Computed values

| formula | space group | system | functional | remark | result | measured |
|---|---|---|---|---|---|---|
| Mn2Y2O7 | Fd-3m | neutral manganese-site vacancy, periodic cell with 44 atoms | DFT-PBEsol | - | average nearest-neighbor outward relaxation at the defect site 0.184 Å; maximum host-atom displacement 0.227 Å | - |
| AlInSbAs | P3m1 | - | optB86b-vdW | - | volume 29.3 Å³/atom | - |
| Hf3C2N | Immm | - | DFT-PBEsol | - | enthalpy of formation -1.40 eV/atom | - |
| silicon dioxide | I41/amd | (100) face, 7.0 Å thick | DFT (LDA) | - | valence band maximum below the vacuum level 7.42 eV | SiO2 (amorphous): ionisation energy = 9.4 eV |
| PZT 50/50 | Amm2 | (010) face, 16.0 Å thick | HSEsol | - | theoretical Eg (direct) 3.418 eV | - |
| Li2TaPO6 | R3 | neutral O vacancy (next to 1 P), 40-atom cell | HSE06@PBE | - | theoretical widest DOS gap near the Fermi level EF 3.939 eV; theoretical energy separation between the highest filled and lowest empty states 3.939 eV | - |
| Ca4Se3O | Pm-3m | - | DFT-PBEsol | doubtful: the cell and its end members may not have kept one structure | energy relative to the composition-weighted average of CaSe and CaO in their Fm-3m forms 258.6 meV/atom | - |
| MoWN2 | Pmm2 | neutral molybdenum antisite on the tungsten site, periodic cell with 32 atoms | DFT-PBE | - | average nearest-neighbor outward relaxation at the defect site 0.035 Å; maximum host-atom displacement 0.051 Å | - |